First-principles data

With MS2, we obtain for La3PdPtGe4 (Cm) (remark: doubtful: it includes the strain energy of another functional's geometry) a mixing enthalpy with respect to C2/m La3Pt2Ge4 and C2/m La3Pd2Ge4 of 0.338 meV/atom.